Simulation summary

With MACE-MPA-0 (machine-learned potential), we obtain for hexagonal TaNb3C4 (P-6m2, hexagonal) a lowest zone-center optical phonon frequency (negative if imaginary) of 99.64 cm^-1.